First-principles data

1. LuScTa2Se8 (No. 8), +3% equibiaxial strain in (010): DFT-PBE longest Se bond length in the first coordination shell 2.950 angstrom, lattice strain perpendicular to the (010) planes -1.806 %
2. ordered WS1.5Se0.5 (No. 8), uniaxial strain ∥ [010]: -1.5%: PBE+D3(BJ) longest Se bond length in the first coordination shell 2.542 angstrom, mean ε_trans 0.304 %
3. ordered Cd0.5Zn0.5S0.5Se0.5 (No. 25): DFT-PBEsol longest Se bond length in the first coordination shell 2.610 angstrom
4. CdZnSeTe (Pmm2), -1% biaxial strain in the (001) plane: DFT (LDA) longest Se bond length in the first coordination shell 2.600 angstrom, lattice strain perpendicular to the (001) planes 1.280 %
5. SbGaSe2Te (No. 8), -1.5% equibiaxial strain in (100): PBE+D3(BJ) longest Se bond length in the first coordination shell 2.929 angstrom, lattice strain perpendicular to the (100) planes 1.732 %
6. BaCu2SnSe4 (No. 40), -2.4% equibiaxial strain in (100): DFT-PBE longest Se bond length in the first coordination shell 2.610 angstrom
7. NbW2MoSe8 (No. 25), uniaxial strain ∥ [001]: +1.5%: PBE+D3(BJ) longest Se bond length in the first coordination shell 2.594 angstrom, mean ε_trans -0.282 %
8. CuSe2O5 (C2/c), -1.5% biaxial strain in the (010) plane: r2SCAN+D3(BJ) (remark: not the ground state) longest Se bond length in the first coordination shell 1.833 angstrom, lattice strain perpendicular to the (010) planes 1.276 %
9. CuSe2 (No. 58), +1.6% equibiaxial strain in (001): DFT-PBEsol longest Se bond length in the first coordination shell 2.566 angstrom, lattice strain perpendicular to the (001) planes -1.712 %
10. ordered W0.75Mo0.25Se2 (No. 25), under an applied pressure of 3 GPa: PBE+D3(BJ) longest Se bond length in the first coordination shell 2.525 angstrom, change in cell volume -4.700 %
11. GeSc2SeTe3 (Imm2), at 0.5 GPa: DFT-r2SCAN longest Se bond length in the first coordination shell 2.899 angstrom, change in cell volume -1.296 %
12. Pb6S3SeTe2 (No. 12), +1% equibiaxial strain in (100): DFT-PBE longest Se bond length in the first coordination shell 3.156 angstrom, lattice strain perpendicular to the (100) planes -0.707 %
13. Nb2Re2Se7Te (Pm), +3% biaxial strain in the (001) plane: PBE+D3(BJ) longest Se bond length in the first coordination shell 2.649 angstrom, lattice strain perpendicular to the (001) planes -1.561 %
14. Zr3Se2S4 (No. 2), +1% equibiaxial strain in (001): r2SCAN+D3(BJ) longest Se bond length in the first coordination shell 2.700 angstrom, lattice strain perpendicular to the (001) planes -0.466 %
15. HfPtSe4 (No. 10), +2% equibiaxial strain in (100): PBE+D3(BJ) longest Se bond length in the first coordination shell 2.685 angstrom, lattice strain perpendicular to the (100) planes -2.028 %
16. Cd3SSe2 (No. 8), uniaxial strain ∥ [001]: -1%: DFT-r2SCAN longest Se bond length in the first coordination shell 2.671 angstrom, mean ε_trans 0.322 %
17. ordered Sn0.25Ge0.75Se0.75Te0.25 (No. 6), -3% equibiaxial strain in (001): rev-vdW-DF2 longest Se bond length in the first coordination shell 2.932 angstrom, lattice strain perpendicular to the (001) planes 2.077 %
18. ordered Pb2SnS2Te0.5Se0.5 (No. 38): DFT-PBE longest Se bond length in the first coordination shell 3.109 angstrom
19. InVSe4 (No. 14), uniaxial strain ∥ [010]: -0.5%: DFT-PBEsol longest Se bond length in the first coordination shell 2.899 angstrom, mean ε_trans 0.124 %
20. Pd3Nb2Se8 (No. 55), uniaxial strain ∥ [100]: -2.4%: DFT-PBEsol longest Se bond length in the first coordination shell 2.609 angstrom
21. ordered CdS0.25Se0.5Te0.25 (No. 8), uniaxial strain ∥ [010]: -3%: DFT-PBE longest Se bond length in the first coordination shell 2.699 angstrom, mean ε_trans 1.000 %
22. Se (No. 12), under an applied pressure of 6 GPa: DFT-r2SCAN longest Se bond length in the first coordination shell 2.987 angstrom, change in cell volume -8.379 %
23. NbMo3S3Se2Te3 (No. 6), uniaxial strain ∥ [100]: +2.25%: PBE+D3(BJ) longest Se bond length in the first coordination shell 2.563 angstrom, mean ε_trans -0.393 %
24. Hf3P2Se2S (No. 38), under an applied pressure of 1.5 GPa: DFT-PBE longest Se bond length in the first coordination shell 2.620 angstrom, change in cell volume -1.595 %